Compound & Symmetry & Method & Result \\
\hline
CaMn2Si2 & I4/mmm & DFT-r2SCAN & ω$_{p}$ 1.74 eV; Fermi-surface rms average of v$_{F}$ 2.51 ×10⁵ m/s; resistivity–mean free path product (ρλ) 42.4 ×10⁻¹⁶ Ω m²; smallest intraband plasma frequency 1.73 eV; maximum Drude plasma frequency 1.78 eV; ρ$_{0λ}$ along the best axis 40.3 ×10⁻¹⁶ Ω m² \\
SrPt3Bi3 & P63/m & r2SCAN+rVV10 & electronic density of states N(E$_{F}$) with SO coupling 0.76 per eV per atom \\
orthorhombic In$_{13}$Bi$_{3}$ & Amm2, orthorhombic & DFT-r2SCAN & ω$_{p}$ 4.93 eV; Fermi-surface rms average of v$_{F}$ 8.02 ×10⁵ m/s; resistivity–mean free path product (ρλ) 17.5 ×10⁻¹⁶ Ω m²; smallest intraband plasma frequency 4.44 eV; maximum Drude plasma frequency 5.35 eV; ρ$_{0λ}$ along the best axis 14.9 ×10⁻¹⁶ Ω m² \\
triclinic C$_{40}$H$_{24}$F$_{4}$N$_{2}$O$_{8}$Rh$_{2}$ & P$\bar{1}$, triclinic & r2SCAN+rVV10 & energy above the convex hull 264 meV/atom; cohesion energy 5.43 eV/atom; ρ 1.66 g cm⁻³ \\
orthorhombic EuGa$_{2}$ & Imma, orthorhombic & DFT-r2SCAN & partial DOS of Eu 5d states at E$_{F}$ per eV and Eu atom 0.58; partial DOS of Eu 4f states at E$_{F}$ per eV and Eu atom 0.38; partial DOS of Ga 4s states at E$_{F}$ per eV and Ga atom 0.031; partial DOS of Ga 4p states at E$_{F}$ per eV and Ga atom 0.20 \\
monoclinic Rb$_{2}$K$_{3}$OsO$_{6}$ & C2/m, monoclinic & DFT-r2SCAN & electron effective mass 6.40 m_0 \\
tetragonal Y$_{2}$IrZnC & P4/mmm, tetragonal & DFT-r2SCAN & ρλ along the worst axis 17.3 ×10⁻¹⁶ Ω m² \\
rhombohedral Eu$_{6}$TeO$_{12}$ & R$\bar{3}$, rhombohedral & DFT-r2SCAN & hole effective density of states (Nv) at 300 K 3.7e+20 cm⁻³; VB1–VB2 splitting in the spin channel of the VBM 0.00 eV; depth of the opposite-spin valence-band top below the VBM 1.25 eV \\